| compound | symmetry | system | method | remark | surface energy γ [J m-2] |
|---|---|---|---|---|---|
| AgScSe2 | R3m | (11-20) surface | r2SCAN meta-GGA | perhaps lowered by a distortion | 0.5 |
| InSb(001) | Pbam | - | r2SCAN+rVV10 | - | 0.5 |
| ZrNi2Be3(21-30) | P6/mmm | - | r2SCAN+rVV10 | - | 2.8 |
| KSrLaTe7 | Cmcm | (010) surface | r2SCAN+rVV10 | - | 0.2 |
| ordered InAs0.2P0.8(120) | I-4 | - | r2SCAN+rVV10 | - | 0.8 |
| PbBiFeHfO6(0001) | R3 | - | r2SCAN+U | - | 0.9 |
| ZnSi2PN5(100) | P21 | - | r2SCAN meta-GGA | - | 1.4 |
| Na2MoO4 | Fd-3m | (110) surface | r2SCAN meta-GGA | - | 0.6 |
| CdIn(301) | I41/a | - | r2SCAN meta-GGA | - | 0.4 |
| AcMg2In(110) | Fm-3m | - | GGA-PBEsol | - | 0.5 |
| Pb3Rh2Se3 | R-3 | (11-20) surface | r2SCAN+rVV10 | - | 0.7 |
| ordered Ba0.5Ca0.5Al4(112) | P4/mmm | - | r2SCAN meta-GGA | - | 0.8 |
| Sr3Al2O6(10-14) | R-3c | - | r2SCAN meta-GGA | - | 1.2 |
| MgGa2As2(10-17) | R-3m | - | r2SCAN meta-GGA | - | 0.6 |
| CsTl3Sn4S6(100) | P21 | - | r2SCAN meta-GGA | - | 0.2 |
| SmPN2 | Pmmn | (001) surface | r2SCAN meta-GGA | - | 0.4 |
| Hf4Zr6Ir9AuGe2Sb8(001) | Cm | - | r2SCAN+rVV10 | may be polar | 2.0 |
| LiCa7Y2BiS4F16(010) | Cmmm | - | r2SCAN+rVV10 | - | 0.3 |
| RaAu | Pnma | (001) surface | r2SCAN meta-GGA | - | 0.4 |
| Ta3C2S2(0001) | R-3m | - | r2SCAN+rVV10 | - | 0.2 |
| Cu7Be6(112) | I4/mmm | - | r2SCAN meta-GGA | - | 2.0 |
| K2Na5F(01-13) | P-3m1 | - | r2SCAN meta-GGA | - | 0.2 |
| V2S5(111) | P1 | - | r2SCAN meta-GGA | - | 0.2 |
| FeCoSi2(10-14) | R3 | - | r2SCAN meta-GGA | - | 2.2 |